Formula; Space group; Method; Result; observed
HgCdNiF₆; P-31c; HSE06; "calculated minimum direct band gap 3.51 eV; bandgap calculated with spin–orbit coupling (SOC) 3.44 eV"; -
KNaPaCl₆; P-31c; HSE06; calculated minimum direct band gap 3.48 eV; -
CsTl₂NpCl₈; P-1; HSE06; calculated minimum direct band gap 0.57 eV; -
ZnTa₂O₆; P4₂/mnm; GW (G0W0 from r2SCAN); "calculated minimum direct band gap 4.77 eV; QP weight at the VBM 0.75; Z(CBM) 0.81; bandgap calculated with spin–orbit coupling (SOC) 4.75 eV; calculated lowest direct energy gap with spin–orbit effects 4.75 eV"; ZnTa2O6 (Pbcn): band gap = 4.36 eV
AcAgMgTe₃; P2₁/m; r2SCAN+rVV10; "calculated minimum direct band gap 1.13 eV; bandgap calculated with spin–orbit coupling (SOC) 0.80 eV"; -
C₁₇H₁₃F₄NOS; P-1; r2SCAN+rVV10; calculated minimum direct band gap 3.10 eV; -
W₂MoS₆; P-6m2; HSE06; "calculated minimum direct band gap 1.90 eV; bandgap calculated with spin–orbit coupling (SOC) 1.39 eV; calculated lowest direct energy gap with spin–orbit effects 1.63 eV"; -
YWO₄; C2; HSE06; calculated minimum direct band gap 0.71 eV; -